Computed values

Crystal & Space group & System & observed & Functional & Remark & Result \\
\hline
Mg3VIr4 intermetallic & R-3m & - & - & r²SCAN & doubtful & lattice constant c 21.14 Å \\
tantalum nitride (Ta4N5) & I4/m & biaxially strained by -3% in the (100) plane & unstrained Ta4N5 (tetragonal, I4/m): a = 6.84, c = 4.241 Å & r²SCAN & - & lattice constant c 4.144 Å; volumetric mass density 13.60 g/cc; mean distance to the closest neighbouring atom 2.067 Å; shortest bond length from Ta to its first coordination sphere 2.042 Å; maximum distance from Ta to its first-shell neighbors 2.242 Å; (100) out-of-plane strain 2.023 % \\
Al7PSb6 & I-4m2 & ε_[100] = +1%, uniaxial & - & HSE & - & lattice constant c 42.25 Å; volumetric mass density 4.018 g/cc; mean distance to the closest neighbouring atom 2.618 Å; shortest bond length from P to its first coordination sphere 2.474 Å; maximum distance from P to its first-shell neighbors 2.486 Å; average lateral strain -0.252 % \\
gold scandium selenide (AuScSe2) & P3m1 & - & - & GGA-PBEsol & doubtful & lattice constant c 6.630 Å; average distance from the Au site to its 4 nearest neighbors 2.603 Å \\
MnCo3Fe2Ni2 intermetallic & P-4m2 & - & - & GGA-PBEsol & not the ground state; doubtful & lattice constant c 7.027 Å \\
BiVF6 & R-3 & - & - & r²SCAN & doubtful & lattice constant c 14.76 Å \\
silver fluoride (Ag2F3) & R-3c & initially R-3c & - & r²SCAN & doubtful & lattice constant c 13.72 Å \\
rubidium potassium copper phosphide (RbK2Cu3P2) & R-3m & ε_[11-20] = +0.75%, uniaxial & - & HSE & - & lattice constant c 20.08 Å; volumetric mass density 3.522 g/cc; mean distance to the closest neighbouring atom 2.703 Å; shortest bond length from Cu to its first coordination sphere 2.252 Å; maximum distance from Cu to its first-shell neighbors 2.253 Å; average lateral strain -0.221 % \\
silver lanthanum tungstate (LaAgW2O8) & I-4 & ε_[110] = +1%, uniaxial & - & HSE & - & lattice constant c 11.61 Å; volumetric mass density 7.181 g/cc; mean distance to the closest neighbouring atom 1.910 Å; shortest bond length from Ag to its first coordination sphere 2.561 Å; maximum distance from Ag to its first-shell neighbors 2.678 Å; average lateral strain -0.332 % \\
mercury lead selenide (HgPbSe) & P4/nmm & - & - & GGA-PBEsol & doubtful & lattice constant c 9.002 Å \\
gold cobalt oxide (AuCoO2) & P6_3/mmc & ε_[0001] = -0.75%, uniaxial & - & HSE & doubtful: two programs disagree under PBEsol & lattice constant c 11.97 Å; shortest bond length from Au to its first coordination sphere 2.066 Å; maximum distance from Au to its first-shell neighbors 2.066 Å \\
indium magnesium titanium chloride (InMgTiCl6) & P312 & - & - & GGA-PBEsol & doubtful & lattice constant c 6.714 Å \\